| Crystal | Case | Functional | Remark | Distance from the attacked Si to the leaving O [Å] | Distance from the attacked Si to the molecule's F [Å] | Distance from the molecule's F to the transferred H [Å] | Distance from the leaving O to the transferred H [Å] |
|---|---|---|---|---|---|---|---|
| SiO2 in non-crystalline form | reaction Si-O + HF → Si-F + H-O of one molecule with one Si-O bond, product structure from scission of a representative 1.63 Å bond in a 128° Si–O–Si bridge, target Si originally bound to 4 O, departing O to 2 Si | r2SCAN+rVV10 | a learned potential made the glass | 2.47 | 1.61 | 2.45 | 0.97 |